Q: What does MACE-MPA-0 (machine-learned potential) give for LaLuAl2O6 (space group #164)?
A: The shear modulus (Hill average) is 60.21 GPa, the Young's modulus (Hill average) is 159.4 GPa, the elastic constant C11 is 182.2 GPa, the elastic constant C12 is 113.5 GPa, the elastic constant C13 is 136.3 GPa and the elastic constant C33 is 257.2 GPa.

Task: estimate the MACE-MPA-0 (machine-learned potential) result for VSnPtTe6 (space group #8).
Answer: shear modulus (Hill average) 11.87 GPa, Young's modulus (Hill average) 32.18 GPa, Poisson's ratio (Hill average) 0.356, longitudinal speed of sound in a polycrystal 2.683 km/s, transverse speed of sound in a polycrystal 1.270 km/s and elastic Debye temperature 139.5 K

Task: estimate the PET-MAD-S 1.6 (machine-learned potential) result for MoTiCSi (space group R3m).
Answer: shear modulus (Hill average) 99.75 GPa, Young's modulus (Hill average) 252.5 GPa, elastic constant C11 279.7 GPa, elastic constant C12 100.1 GPa, elastic constant C13 131.2 GPa and elastic constant C33 351.4 GPa

Q: What does PET-MAD-S 1.6 (machine-learned potential) give for CoCN2 (space group #194)?
A: The shear modulus (Hill average) is 88.73 GPa, the Young's modulus (Hill average) is 226.6 GPa, the elastic constant C11 is 228.6 GPa, the elastic constant C12 is 79.00 GPa, the elastic constant C13 is 117.5 GPa and the elastic constant C33 is 602.5 GPa.

Q: What does SevenNet-0 (machine-learned potential) give for Sr2BiNbO6 (space group #12)?
A: The shear modulus (Hill average) is 45.77 GPa, the Young's modulus (Hill average) is 122.5 GPa, the Poisson's ratio (Hill average) is 0.339, the longitudinal speed of sound in a polycrystal is 5.480 km/s, the transverse speed of sound in a polycrystal is 2.708 km/s and the elastic Debye temperature is 365.0 K.

Q: What does MACE-MPA-0+D3(BJ) (machine-learned potential) give for Te4As3PSe2 (space group #8)?
A: The shear modulus (Hill average) is 16.31 GPa, the Young's modulus (Hill average) is 42.07 GPa and the Poisson's ratio (Hill average) is 0.290.

Q: What does PET-OMAD-S (machine-learned potential) give for Pb3Si3N8 (space group P-6) (on the lattice of Ge3Si3N8)?
A: The shear modulus (Hill average) is 34.07 GPa, the Young's modulus (Hill average) is 97.48 GPa, the elastic constant C11 is 348.3 GPa, the elastic constant C12 is 203.2 GPa, the elastic constant C13 is 140.1 GPa and the elastic constant C33 is 450.8 GPa.

Task: estimate the MACE-MPA-0 (machine-learned potential) result for Ag5Cu3 (space group #10).
Answer: shear modulus (Hill average) 26.81 GPa, Young's modulus (Hill average) 73.41 GPa, Poisson's ratio (Hill average) 0.369, longitudinal speed of sound in a polycrystal 3.674 km/s, transverse speed of sound in a polycrystal 1.675 km/s and elastic Debye temperature 223.7 K

Q: What does SevenNet-l3i5 (machine-learned potential) give for NbZrInC (space group #164)?
A: The shear modulus (Hill average) is 53.93 GPa, the Young's modulus (Hill average) is 141.2 GPa, the elastic constant C11 is 194.3 GPa, the elastic constant C12 is 81.67 GPa, the elastic constant C13 is 87.33 GPa and the elastic constant C33 is 211.6 GPa.

Task: estimate the r²SCAN result for alpha-CdIn2Se4.
Answer: shear modulus (Hill average) 16.92 GPa, Young's modulus (Hill average) 43.66 GPa, elastic constant C11 49.83 GPa, elastic constant C12 34.01 GPa and elastic constant C13 25.70 GPa

Task: estimate the SevenNet-l3i5 (machine-learned potential) result for Ce2Ni4InSi3 (space group P-4m2).
Answer: shear modulus (Hill average) 35.09 GPa, Young's modulus (Hill average) 96.43 GPa, elastic constant C11 182.5 GPa, elastic constant C12 100.6 GPa, elastic constant C13 106.8 GPa and elastic constant C33 156.5 GPa

Task: estimate the PET-OMat-S (machine-learned potential) result for BaMg2Ag3 (space group #123).
Answer: shear modulus (Hill average) 16.98 GPa, Young's modulus (Hill average) 45.01 GPa, elastic constant C11 48.57 GPa, elastic constant C12 36.57 GPa, elastic constant C13 35.30 GPa and elastic constant C33 85.33 GPa